Simulation summary

wurtzite-structure AlN containing 12.5 at.% beryllium and 12.5 at.% silicon relative to total cations, zero pressure, one Al₃₆Be₆Si₆N₄₈ SQS by HSE -> longitudinal acoustic velocity along c (open circuit) 10.96 km/s
fragmentation of the cyclic adsorbate C(CH₂CH₃)(SiI₃)CHCHCHCH into ethyl-Cp and SiI₃ adspecies on the silicon-terminated (111) facet of NiSi₂ by r²SCAN+rVV10//rev-vdW-DF2 (remark: not checked against measurements) -> reaction energy with each species adsorbed separately -1.18 eV
Sn_5 cluster adsorbed on bare tetragonal W₂N(001) adopting the β-Mo₂N structure, unreacted adsorbed state by GGA-PBEsol (remark: the same calculation in r2SCAN+rVV10 missed its lab check; the surface is metastable, as it has a lower form; the flat form isn't level) -> energy of the heaped or upright form less the flat-lying form 1.13 eV
V₂CAs MAX phase, r2SCAN-relaxed structure by r²SCAN + SOC -> resistivity–mean free path product for transport along a, constant-λ approximation 13.5 ×10⁻¹⁶ Ω m², product of bulk resistivity and electron mean free path for current along c, with constant mean free path 9.10 ×10⁻¹⁶ Ω m², ratio λ/⟨σ⟩ of mean free path to direction-averaged conductivity (constant λ) 11.6 ×10⁻¹⁶ Ω m²
adsorbate-free Co (0001) facet, C atom (bonded to H, O and C, and to Co of the surface) of intact adsorbed MeCHO, areal coverage of 1.19 per square nanometer by r²SCAN+rVV10 -> carbon–hydrogen bond length 1.09 Å, carbon–oxygen bond length 1.37 Å, bond length d(C-C) 1.49 Å, adsorbate–substrate bond distance d(C–Co) 1.99 Å, vertical distance above the highest heavy atom of the adsorbate-free surface 2.1 Å
HfCl4 adsorbed on bare β-Ga2O3(010), coverage 0.73 per nm², intact by r²SCAN+rVV10 (remark: not checked against measurements; the surface is metastable, as it has a lower form; at best metastable, as a reacted form is lower in r2SCAN+rVV10; a bond of the surface opens) -> E_ads (negative for stable adsorption) -3.89 eV
3C-SiC (F-43m) with P on 3.12% of the Si sites (1.5×10²¹ cm⁻³), periodic array of neutral dopants, at the undoped r2SCAN lattice, no spin-orbit coupling by TASK on r²SCAN geometries (remark: the same calculation in HSE06 missed its lab check) -> calculated bandgap shift of the undoped host with the same number of added electrons and a uniform compensating background -0.045 eV, electron optical mass in the jellium-doped pure host at equal carrier density 0.346 m_0, intraband plasma frequency of the pure host at equal electron doping with a homogeneous neutralizing background 2.45 eV
CHCC adsorbed on Si-terminated CoSi2(111) precovered with 16.1 Si per nm², 1.12 nm² cell by r²SCAN+rVV10//rev-vdW-DF2 (remark: the same calculation in rev-vdW-DF2 missed its lab check on clean surfaces) -> formation energy with CH₄(g) and H₂(g) as reference states 6.24 eV, weakening of adsorption relative to the clean surface (positive if weaker) 0.81 eV
CaF2(111), reaction Ca* + 2 F* + Sn(acac)2(g) → Ca vacancy + CaF(acac)(g) + SnF(acac)(g) at a top Ca atom (originally bonded to 7 F), 1.52 nm² cell by ωB97M-V//r²SCAN+rVV10 (remark: r2SCAN+rVV10 missed its lab check on which materials etch) -> overall reaction energy per atom removed 5.80 eV
bixbyite indium oxide [Ia3̄, No. 206], scandium replacing indium, In sublattice position coordinated by 6 O atoms, mean separation 2.19 Å, total spin magnetization 1 μB (charge state +1), 0 μB (charge state 0) by DD-r²SCAN + one-dimensional multiphonon theory with HSE06 coupling (remark: other routes probably dominate; such values missed their lab check badly, and real capture can be far faster) -> direct non-radiative multiphonon capture cross-section for electrons at 300 K, defect initially in charge state +1 7.3e-21 cm²
zinc blende ZnO, cell relaxed to zero stress by r²SCAN -> a-axis lattice parameter 4.553 Å
(121) twin boundary of C54-type TiSi₂, a shortest, c longest by GGA-PBEsol (remark: not checked against measurements) -> work of separation (W_sep) 2.89 J m-2